Simulation summary

* hydroxylated α-Al2O3(0001), with 15.3 bridging OH per nm², band of the O-H stretch of OH bonded to two Al (2 modes per cell) at the reacting site before the step O-H* + (O)2HfCl2* → (O)3HfCl* + HCl (earlier: HfCl4 binds at O-H and loses Cl as HCl, then the grafted group loses Cl as HCl to another O-H), 1.4 nm² cell: PBEsol (remark: not checked against measurements) IIR per cell (E ⊥ surface) 24 km/mol
* GaF3(01-12) (6-fold coordinated site), reaction Ga* + 3 F* + 3 HBr(g) → Ga vacancy + GaBr3(g) + 3 HF(g) at a top Ga atom (originally bonded to 6 F), 2.01 nm^2 surface supercell: RPBE//r²SCAN+rVV10 (remark: r2SCAN+rVV10 missed its lab check on which materials etch) overall ΔE per removed atom 0.55 eV
* reaction Hf(MeCp)(NH3)* → Hf(MeCp)(NH2)* + H* on Hf/N-terminated HfN(100): rev-vdW-DF2 (remark: this method missed its lab check; the barrier may be too low, as DFT didn't follow the whole path) ETS − EIS, with the adsorbed reactant as initial state 0.26 eV
* beta-gallium(III) oxide, strontium substituting for gallium, Ga sublattice position coordinated by 6 O atoms, mean separation 2.00 Å, total spin magnetization 1 μB (charge state +2), 2 μB (charge state +1): DD-r²SCAN (remark: the same atoms are lower as another defect; the spin is unsure; may be a broken-symmetry spin state; such values missed their lab check) emission bandwidth at 0 K for electron capture by a center of charge +2 0.60 eV
* 4H-silicon carbide, pair made of phosphorus substituting for carbon and a vacancy on the carbon sublattice, C_k–C_k site pair, M(q = +3) = 0 μ_B, M(q = +2) = 1 μ_B: DD-r²SCAN (remark: the pair isn't bound at some charges; such values missed their lab check) structural relaxation energy of the q = +3 state from the atomic positions of the q = +2 state 0.58 eV, Huang–Rhys factor on the q = +3 potential energy surface, starting from the q = +2 structure 13, effective mode energy in charge state +3, one-dimensional +3/+2 configuration coordinate 39 meV, structural relaxation energy of the q = +2 state from the atomic positions of the q = +3 state 0.57 eV, Huang–Rhys factor on the q = +2 potential energy surface, starting from the q = +3 structure 13, effective mode energy in charge state +2, one-dimensional +3/+2 configuration coordinate 40 meV
* ordered Mg0.75Cd0.25Te (P-43m, cubic), tantalum substituting for cadmium, ordered alloy, chemical potentials referenced to the elemental phases: rev-vdW-DF2 with HSE06 band edges (remark: not checked against measurements) formation energy for EF in the middle of the band gap 3.10 eV, preferred defect charge q with the electron chemical potential at mid-gap 1 e
* the gas-phase protolysis Ta(CH3)3ClI + HI → Ta(CH3)3I2 + HCl: CCSD(T)//ωB97X-D3(BJ) (remark: the same calculation in ωB97M-V missed its lab check on transition metals' reaction enthalpies) H(products) − H(reactants) at 298 K 15.2 kJ mol⁻¹
* wurtzite aluminum nitride, pair made of hafnium substituting for aluminum and magnesium substituting for aluminum, charge -1, spin 1/2, about Cs symmetry, nucleus: Al with 4 N at 1.87 to 1.91 Å, 3.25 Å from the atom with the most spin: r²SCAN on HSE06 geometries (remark: the isotropic part lacks core polarization) isotropic hyperfine parameter a for ²⁷Al 40.3 MHz, ²⁷Al anisotropic hyperfine constant b (A∥ = a + 2b) 1.74 MHz
* Si(111) surface with each topmost Si atom bonded to one Br atom, etch step (*Si)3SiBr + H2O(g) → (*Si)2SiBr(OH) + *SiH (H2O breaking the Si-Si back bond), supercell cross-section 1.15 nm²: RPBE//r²SCAN+rVV10 (remark: r2SCAN+rVV10 missed its lab check on barriers; a higher saddle may lie on the way) activation energy from the adsorbed state 3.23 eV
* single Ag adatom on the clean (0001) surface of α-quartz SiO2, reconstructed into siloxane bridges: rev-vdW-DF2 (remark: the same calculation in r2SCAN+rVV10 missed its lab check on metal adatoms) energy change on adsorbing an isolated atom on the surface (negative if bound) -0.139 eV
* substrate-free ZrO2 film with a thickness of 6 cation layers, cut parallel to the (010) plane of the polar Pca21 crystal, polar along c, each face carrying 1 NH in place of 1 O per 27 Å²: LDA on r²SCAN+rVV10 geometries (remark: not checked against measurements; the bare film is only metastable) E(products) − E(reactants) per O replaced by NH when the bare slab reacts with NH3 and liberates H2O 1.446 eV
* (Ge, Ce) co-doped monoclinic ZrO2 (P21/c) with 3.12% Ge and 3.12% Ce on the cation sites, fully relaxed Zr30GeCeO64 supercell, one special quasi-random structure: r²SCAN+rVV10 β 99.0 deg, crystal volume per cation-sublattice site 35.30 Å³